Computed values

When CaTeF6 [Fm-3m] is calculated with r²SCAN (remark: has imaginary modes), the phonon ω$_{min}$ (imaginary modes negative) is -102 cm⁻¹ and the high-frequency edge of the phonon DOS is 579 cm⁻¹.